SnGeNb₂P₆O₂₄ (R3, #146)
functional: r2SCANh
magnetic moment: 0.0 μB/atom

CaAl2Si2-type BaCd2As2 (P-3m1)
functional: r2SCAN
magnetic moment: 0.0 μB/atom

Zn₂Au₆Cu (201) (P4₂/mnm, #136)
functional: r2SCAN
surface formation energy: 1.0 J/m^2

RuV₃Ta₂ (P6₃/mmc, #194)
functional: r2SCAN+rVV10
bulk modulus: 239 GPa

SnGa₂MgN₄ (Pc, #7)
functional: r2SCANh
theoretical electronic band gap: 2.5 eV

BaGa2B2O7 (Cmcm), (110) surface
functional: band alignment in G0W0 (on r2SCAN's bands)
ionisation energy of the most stable surface (G₀W₀): 8.58 eV
E_vac − E_CBM (G0W0, most stable face): 1.41 eV

TiBa₂O₄ (I4/mmm, #139)
functional: r2SCAN+rVV10
bulk modulus: 120 GPa

FeGaTeO6 (P-31c)
functional: r2SCAN, Reuss's bound at 300 K
r2SCAN-calculated K_Reuss at 300 K: 174.8 GPa